Compound	Symmetry	System	Functional	Remark	Result
gallium nitride (GaN)	F-43m, no. 216	Li in an interstitial site at the intrinsic (111) stacking fault, defect charge of +1	r²SCAN	not checked against measurements	segregation energy (on the lowest site in the fault, negative if bound, from the side of the polar fault on which the guest's energy is lower) 0.353 eV; segregation energy (on the lowest site near the fault, negative if bound, from the side of the polar fault on which the guest's energy is lower) -0.004 eV
copper (Cu)	Fm-3m, no. 225	Au_Cu at the (111) extrinsic stacking fault	PBEsol on r2SCAN geometries	not checked against measurements	segregation energy (on the site nearest the fault plane, negative if bound) -0.007 eV; segregation energy (on the lowest site near the fault, negative if bound) -0.010 eV